PBEsol predicts that the W-Mo compound WMo in Cmmm, orthorhombic has a maximum first-shell bond length around molybdenum of 2.722 Å. r2SCAN predicts that the tungsten molybdenum oxide WMoO6 in Cmm2, orthorhombic (+3% [001] uniaxial strain) has a maximum first-shell bond length around molybdenum of 1.803 Å and a mean transverse strain ε_trans of -0.856 %.